{"formula": "FeB-type titanium monosilicide", "sg": "Pnma", "case": "(101) surface orientation, in-plane transport direction orthogonal to [010], no grain boundaries, purely diffuse surface scattering", "xc": "r2SCAN + a Boltzmann size-effect model", "remark": "not checked against measurements; its bulk resistivity comes from a calculation that missed its lab check", "thin-film resistivity at 295 K (5 nm thick) [μΩ cm]": 51.8, "thin-film resistivity at 295 K (10 nm thick) [μΩ cm]": 37.3, "thin-film resistivity at 295 K (20 nm thick) [μΩ cm]": 29.0}
{"formula": "Ta2Si", "sg": "I4/mcm", "case": "(100) top surface, current in that plane and perpendicular to [001], single crystal with fully diffuse surfaces", "xc": "r2SCAN + a Boltzmann size-effect model", "remark": "not checked against measurements; its bulk resistivity comes from a calculation that missed its lab check", "thin-film resistivity at 295 K (5 nm thick) [μΩ cm]": 58.8, "thin-film resistivity at 295 K (10 nm thick) [μΩ cm]": 50.7, "thin-film resistivity at 295 K (20 nm thick) [μΩ cm]": 46.5}
{"formula": "hexagonal NbAu2", "sg": "P6/mmm", "case": "J ∥ [0001] on (11-20), single crystal, Fuchs-Sondheimer-type diffuse surfaces with p = 0", "xc": "PBEsol + a Boltzmann size-effect model", "remark": "not checked against measurements; its bulk resistivity comes from a calculation that missed its lab check; the phonons aren't converged; the lattice has imaginary phonons at 295 K in one or more functionals", "thin-film resistivity at 295 K (5 nm thick) [μΩ cm]": 12.4, "thin-film resistivity at 295 K (10 nm thick) [μΩ cm]": 11.2, "thin-film resistivity at 295 K (20 nm thick) [μΩ cm]": 10.4}
{"formula": "Heusler MgNi2Sn", "case": "Fuchs–Sondheimer p = 0, no grain-boundary scattering, averaged over orientations", "xc": "RPBE + a Boltzmann size-effect model", "remark": "not checked against measurements; its bulk resistivity comes from a calculation that missed its lab check", "thin-film resistivity at 295 K (5 nm thick) [μΩ cm]": 18.8, "thin-film resistivity at 295 K (10 nm thick) [μΩ cm]": 14.5, "thin-film resistivity at 295 K (20 nm thick) [μΩ cm]": 12.2, "thin-film resistivity at 295 K (50 nm thick) [μΩ cm]": 10.7}
{"formula": "ε-dititanium nitride", "sg": "P42/mnm", "case": "Fuchs–Sondheimer p = 0, no grain-boundary scattering, averaged over orientations", "xc": "r2SCAN + a Boltzmann size-effect model", "remark": "not checked against measurements; its bulk resistivity comes from a calculation that missed its lab check", "thin-film resistivity at 295 K (5 nm thick) [μΩ cm]": 45.9, "thin-film resistivity at 295 K (10 nm thick) [μΩ cm]": 37.4, "thin-film resistivity at 295 K (20 nm thick) [μΩ cm]": 33.1, "thin-film resistivity at 295 K (50 nm thick) [μΩ cm]": 30.7}
{"formula": "cubic Li2PdAl", "sg": "F-43m", "case": "Fuchs–Sondheimer p = 0, no grain-boundary scattering, averaged over orientations", "xc": "RPBE + a Boltzmann size-effect model", "remark": "not checked against measurements; its bulk resistivity comes from a calculation that missed its lab check", "thin-film resistivity at 295 K (5 nm thick) [μΩ cm]": 15.9, "thin-film resistivity at 295 K (10 nm thick) [μΩ cm]": 12.0, "thin-film resistivity at 295 K (20 nm thick) [μΩ cm]": 9.94, "thin-film resistivity at 295 K (50 nm thick) [μΩ cm]": 8.70}
{"formula": "AlB2-type vanadium diboride", "case": "J ∥ [-12-10] on (10-10), single crystal, Fuchs-Sondheimer-type diffuse surfaces with p = 0", "xc": "r2SCAN + a Boltzmann size-effect model", "remark": "not checked against measurements; its bulk resistivity comes from a calculation that missed its lab check", "thin-film resistivity at 295 K (5 nm thick) [μΩ cm]": 15.9, "thin-film resistivity at 295 K (10 nm thick) [μΩ cm]": 12.4, "thin-film resistivity at 295 K (20 nm thick) [μΩ cm]": 10.6}
{"formula": "Al3Ni", "sg": "Pnma", "case": "(011) top surface, current along [100], single crystal with fully diffuse surfaces", "xc": "r2SCAN + a Boltzmann size-effect model", "remark": "not checked against measurements; its bulk resistivity comes from a calculation that missed its lab check", "thin-film resistivity at 295 K (5 nm thick) [μΩ cm]": 31.2, "thin-film resistivity at 295 K (10 nm thick) [μΩ cm]": 22.9, "thin-film resistivity at 295 K (20 nm thick) [μΩ cm]": 18.5}
{"formula": "C15 Al2Sc", "case": "J ∥ [10-1] on (111), single crystal, Fuchs-Sondheimer-type diffuse surfaces with p = 0", "xc": "r2SCAN + a Boltzmann size-effect model", "remark": "not checked against measurements; its bulk resistivity comes from a calculation that missed its lab check", "thin-film resistivity at 295 K (5 nm thick) [μΩ cm]": 28.9, "thin-film resistivity at 295 K (10 nm thick) [μΩ cm]": 22.5, "thin-film resistivity at 295 K (20 nm thick) [μΩ cm]": 19.1}
{"formula": "hexagonal Zr4Al3", "sg": "P6/mmm", "case": "Fuchs–Sondheimer p = 0, no grain-boundary scattering, averaged over orientations", "xc": "PBEsol + a Boltzmann size-effect model", "remark": "not checked against measurements; its bulk resistivity comes from a calculation that missed its lab check", "thin-film resistivity at 295 K (5 nm thick) [μΩ cm]": 44.8, "thin-film resistivity at 295 K (10 nm thick) [μΩ cm]": 35.9, "thin-film resistivity at 295 K (20 nm thick) [μΩ cm]": 31.4, "thin-film resistivity at 295 K (50 nm thick) [μΩ cm]": 28.9}
{"formula": "rhombohedral Mg2Ni3P", "sg": "R-3m", "case": "Fuchs–Sondheimer p = 0, no grain-boundary scattering, averaged over orientations", "xc": "r2SCAN + a Boltzmann size-effect model", "remark": "not checked against measurements; its bulk resistivity comes from a calculation that missed its lab check", "thin-film resistivity at 295 K (5 nm thick) [μΩ cm]": 34.2, "thin-film resistivity at 295 K (10 nm thick) [μΩ cm]": 27.1, "thin-film resistivity at 295 K (20 nm thick) [μΩ cm]": 23.4, "thin-film resistivity at 295 K (50 nm thick) [μΩ cm]": 21.2}
{"formula": "W5Si3", "sg": "I4/mcm", "case": "(100) top surface, current along [001], single crystal with fully diffuse surfaces", "xc": "r2SCAN + a Boltzmann size-effect model", "remark": "not checked against measurements; its bulk resistivity comes from a calculation that missed its lab check", "thin-film resistivity at 295 K (5 nm thick) [μΩ cm]": 69.8, "thin-film resistivity at 295 K (10 nm thick) [μΩ cm]": 61.6, "thin-film resistivity at 295 K (20 nm thick) [μΩ cm]": 57.6}
{"formula": "B2 ruthenium monoaluminide", "sg": "Pm-3m", "case": "(111) surface orientation, in-plane transport direction orthogonal to [10-1], no grain boundaries, purely diffuse surface scattering", "xc": "r2SCAN + a Boltzmann size-effect model", "remark": "not checked against measurements; its bulk resistivity comes from a calculation that missed its lab check", "thin-film resistivity at 295 K (5 nm thick) [μΩ cm]": 13.2, "thin-film resistivity at 295 K (10 nm thick) [μΩ cm]": 9.98, "thin-film resistivity at 295 K (20 nm thick) [μΩ cm]": 8.25}
{"formula": "TaPd2", "sg": "Immm", "case": "(111) top surface, current along [1-10], single crystal with fully diffuse surfaces", "xc": "r2SCAN + a Boltzmann size-effect model", "remark": "not checked against measurements; its bulk resistivity comes from a calculation that missed its lab check", "thin-film resistivity at 295 K (5 nm thick) [μΩ cm]": 21.5, "thin-film resistivity at 295 K (10 nm thick) [μΩ cm]": 17.1, "thin-film resistivity at 295 K (20 nm thick) [μΩ cm]": 14.8}
{"formula": "hcp zinc metal", "case": "J ∥ [1-100] on (11-20), single crystal, Fuchs-Sondheimer-type diffuse surfaces with p = 0", "xc": "r2SCAN + a Boltzmann size-effect model", "thin-film resistivity at 295 K (5 nm thick) [μΩ cm]": 21.6, "thin-film resistivity at 295 K (10 nm thick) [μΩ cm]": 14.2, "thin-film resistivity at 295 K (20 nm thick) [μΩ cm]": 10.3}
{"formula": "V3B4", "sg": "Immm", "case": "averaged over orientations, single crystal with fully diffuse surfaces", "xc": "PBEsol + a Boltzmann size-effect model", "remark": "not checked against measurements; its bulk resistivity comes from a calculation that missed its lab check", "thin-film resistivity at 295 K (5 nm thick) [μΩ cm]": 17.6, "thin-film resistivity at 295 K (10 nm thick) [μΩ cm]": 13.4, "thin-film resistivity at 295 K (20 nm thick) [μΩ cm]": 11.2, "thin-film resistivity at 295 K (50 nm thick) [μΩ cm]": 9.85}
{"formula": "CaAg2Ge2", "sg": "I4/mmm", "case": "averaged over orientations, single crystal with fully diffuse surfaces", "xc": "PBEsol + a Boltzmann size-effect model", "remark": "not checked against measurements; its bulk resistivity comes from a calculation that missed its lab check", "thin-film resistivity at 295 K (5 nm thick) [μΩ cm]": 25.9, "thin-film resistivity at 295 K (10 nm thick) [μΩ cm]": 18.9, "thin-film resistivity at 295 K (20 nm thick) [μΩ cm]": 15.0, "thin-film resistivity at 295 K (50 nm thick) [μΩ cm]": 12.6}
{"formula": "L12 Al3Sc", "sg": "Pm-3m", "case": "(001) top surface, current in that plane and perpendicular to [100], single crystal with fully diffuse surfaces", "xc": "r2SCAN + a Boltzmann size-effect model", "remark": "not checked against measurements; its bulk resistivity comes from a calculation that missed its lab check", "thin-film resistivity at 295 K (5 nm thick) [μΩ cm]": 18.4, "thin-film resistivity at 295 K (10 nm thick) [μΩ cm]": 12.9, "thin-film resistivity at 295 K (20 nm thick) [μΩ cm]": 9.65}
{"formula": "hcp elemental magnesium", "case": "(0001) surface orientation, in-plane transport direction orthogonal to [11-20], no grain boundaries, purely diffuse surface scattering", "xc": "r2SCAN + a Boltzmann size-effect model", "thin-film resistivity at 295 K (5 nm thick) [μΩ cm]": 9.90, "thin-film resistivity at 295 K (10 nm thick) [μΩ cm]": 7.59, "thin-film resistivity at 295 K (20 nm thick) [μΩ cm]": 6.14}
{"formula": "MoPt", "sg": "Pmma", "case": "(010) top surface, current along [100], single crystal with fully diffuse surfaces", "xc": "r2SCAN + a Boltzmann size-effect model", "remark": "not checked against measurements; its bulk resistivity comes from a calculation that missed its lab check", "thin-film resistivity at 295 K (5 nm thick) [μΩ cm]": 21.6, "thin-film resistivity at 295 K (10 nm thick) [μΩ cm]": 18.9, "thin-film resistivity at 295 K (20 nm thick) [μΩ cm]": 17.4}
{"formula": "hexagonal HfRuP", "case": "Fuchs–Sondheimer p = 0, no grain-boundary scattering, averaged over orientations", "xc": "RPBE + a Boltzmann size-effect model", "remark": "not checked against measurements; its bulk resistivity comes from a calculation that missed its lab check; the phonons aren't converged; the lattice has imaginary phonons at 295 K in one or more functionals; the mean free path is too short for Boltzmann transport to be reliable", "thin-film resistivity at 295 K (5 nm thick) [μΩ cm]": 529, "thin-film resistivity at 295 K (10 nm thick) [μΩ cm]": 514, "thin-film resistivity at 295 K (20 nm thick) [μΩ cm]": 506, "thin-film resistivity at 295 K (50 nm thick) [μΩ cm]": 502}
{"formula": "orthorhombic LaPt", "sg": "Cmcm", "case": "(010) surface orientation, in-plane transport direction orthogonal to [100], no grain boundaries, purely diffuse surface scattering", "xc": "r2SCAN + a Boltzmann size-effect model", "remark": "not checked against measurements; its bulk resistivity comes from a calculation that missed its lab check", "thin-film resistivity at 295 K (5 nm thick) [μΩ cm]": 21.6, "thin-film resistivity at 295 K (10 nm thick) [μΩ cm]": 18.0, "thin-film resistivity at 295 K (20 nm thick) [μΩ cm]": 16.0}
{"formula": "AlB2-type scandium diboride", "sg": "P6/mmm", "case": "J ∥ [-12-10] on (10-11), single crystal, Fuchs-Sondheimer-type diffuse surfaces with p = 0", "xc": "r2SCAN + a Boltzmann size-effect model", "remark": "not checked against measurements; its bulk resistivity comes from a calculation that missed its lab check", "thin-film resistivity at 295 K (5 nm thick) [μΩ cm]": 17.5, "thin-film resistivity at 295 K (10 nm thick) [μΩ cm]": 13.0, "thin-film resistivity at 295 K (20 nm thick) [μΩ cm]": 10.5}
{"formula": "Li2PdIn", "sg": "F-43m", "case": "averaged over orientations, single crystal with fully diffuse surfaces", "xc": "r2SCAN + a Boltzmann size-effect model", "remark": "not checked against measurements; its bulk resistivity comes from a calculation that missed its lab check", "thin-film resistivity at 295 K (5 nm thick) [μΩ cm]": 16.7, "thin-film resistivity at 295 K (10 nm thick) [μΩ cm]": 12.6, "thin-film resistivity at 295 K (20 nm thick) [μΩ cm]": 10.4, "thin-film resistivity at 295 K (50 nm thick) [μΩ cm]": 9.07}